Computed values

tetragonal Sr-Pt-Ga-Al compound SrPt2GaAl (No. 119), (100) slab, 10.5 Å thick film | TM (remark: doubtful: it includes the strain energy of another functional's geometry) | surface energy 1.30 J m⁻²